{"compound": "Ca8Ag2Si", "space_group": "Cm", "method": "r2SCAN", "formation energy [eV/atom]": -0.18}
{"compound": "Sc2AuGe2", "space_group": "P4/mbm", "method": "r2SCAN", "unscreened plasma energy of free electrons [eV]": 3.66, "least unscreened plasma energy over polarisations [eV]": 3.54, "lowest plasmon [eV]": 15.84, "sunlight absorbed by an opaque piece [%]": 49, "daylight through a 10 nm film [%]": 24, "width of hyperbolic range [eV]": 0.00}
{"compound": "NiGaGe", "space_group": "F-43m", "method": "r2SCAN", "plasma frequency [eV]": 7.46, "rms Fermi velocity [×10⁵ m/s]": 9.78, "resistivity times mean free path [×10⁻¹⁶ Ω m²]": 8.98}
{"compound": "ZrNi4Sn", "space_group": "F-43m", "method": "r2SCAN", "log moment slope with log volume": 4.33, "hydrostatic bulk modulus [GPa]": 180}
{"compound": "BaFeGe3", "space_group": "I4mm", "method": "r2SCAN", "volume [Å³/atom]": 21.4}
{"compound": "Bi2CuO4", "space_group": "I4cm", "method": "r2SCAN", "elastic constant (C11) [GPa]": 115, "elastic constant (C12) [GPa]": 76.3, "elastic constant (C13) [GPa]": -6.9, "elastic constant (C33) [GPa]": 99.0, "elastic constant (C44) [GPa]": 13.8, "elastic constant (C66) [GPa]": 65.9}
{"compound": "CsNaSnBr6", "space_group": "P312", "method": "r2SCAN+rVV10", "mean Bader basin volume (Cs) [Å³]": 39.8, "mean Bader basin volume (Na) [Å³]": 9.3, "mean Bader basin volume (Sn) [Å³]": 14.6, "mean Bader basin volume (Br) [Å³]": 41.4}
{"compound": "Tm5Si2Sb2", "space_group": "Cmce", "method": "r2SCAN", "interband ε2 (0.5 eV)": 28, "interband ε2 (0.75 eV)": 16, "interband ε2 (1 eV)": 20, "interband ε2 (1.25 eV)": 14, "interband ε2 (1.5 eV)": 13, "interband ε2 (2 eV)": 16}